Computed values

a slab model of the orthorhombic Pca21 ZrO2 (111) surface (free-standing, 6 cation layers) (polar axis ∥ c, 1×2 cell (92 Å²), per cell: 2 OH⁻ added on the (+) face, as many H⁺ on the (−) face, 2 mid-film Zr replaced by Al, 1 O vacancy) was studied in r2SCAN+rVV10 (remark: not checked against measurements; sensitive to the arrangement of H; its sign can depend on which middle layer the dopants took), where its change on doping in the vacuum-level step (polarization's positive face minus polarization's negative face) equals 0.14 eV.
Within r2SCAN on r2SCAN+rVV10 geometries, a slab model of the orthorhombic Pca21 ZrO2 (001) surface (free-standing, 6 cation layers) (polar axis along c, 1×2 supercell (53 Å²) with 2 OH⁻ adsorbed on the positive surface and 2 H⁺ on the negative surface, 2 La substituting for Zr and 1 oxygen vacancy, dopants in the outermost cation layer of the positive polar surface) (remark: not checked against measurements; sensitive to the arrangement of H) is found to have a change on doping in the vacuum-level step (polarization's positive face minus polarization's negative face) of -0.32 eV.
a free-standing (001) slab of monoclinic (P21/c) Hf0.5Zr0.5O2 with 6 cation layers (Hf and Zr in alternate planes, 2×1 cell, bare, doped with 2 Gd for Hf and 1 O vacancy per 53 Å² cell, dopants in the middle layers) was studied in r2SCAN+rVV10 (remark: not checked against measurements; its sign can depend on which middle layer the dopants took), where its change on doping in the vacuum-level step (face with the higher vacuum level before doping minus face with the lower vacuum level before doping) equals -0.61 eV.
a t-HfO2 (101) slab in vacuum (P42/nmc, 6 cation layers) (indexed on a 3.6 × 3.6 × 5.2 Å cell, with 2 H2O taken up on each face, doped with 1 La for Hf and 1 interstitial H per 45 Å² cell, dopants in the outermost cation layer at the face with the lower vacuum level before doping) was studied in r2SCAN+rVV10 (remark: not checked against measurements; includes the doped film's leaving its phase; sensitive to the arrangement of H), where its change on doping in the vacuum-level step (face with the higher vacuum level before doping minus face with the lower vacuum level before doping) equals 2.53 eV.
a slab model of the orthorhombic Pca21 Hf0.5Zr0.5O2 (001) surface (free-standing, 6 cation layers) (P ∥ c, Hf/Zr layer-ordered, 1×2 supercell, passivated by 2 OH⁻ on the +P face and 2 H⁺ on the −P face, 2 Lu_Hf + 1 V_O per 53 Å², dopants in the top cation layer of the −P face) was studied in r2SCAN on r2SCAN+rVV10 geometries (remark: not checked against measurements; sensitive to the arrangement of H), where its change on doping in the vacuum-level step (polarization's positive face minus polarization's negative face) equals 0.06 eV.
a free-standing (-111) slab of monoclinic (P21/c) Hf0.5Zr0.5O2 with 6 cation layers (Hf and Zr in alternate planes, with 2 H2O taken up on each face, doped with 1 Si for Hf per 44 Å² cell, dopants in the outermost cation layer at the face with the higher vacuum level before doping) was studied in r2SCAN on r2SCAN+rVV10 geometries (remark: not checked against measurements; includes a lasting rearrangement of the host; sensitive to the arrangement of H), where its change on doping in the vacuum-level step (face with the higher vacuum level before doping minus face with the lower vacuum level before doping) equals -0.30 eV.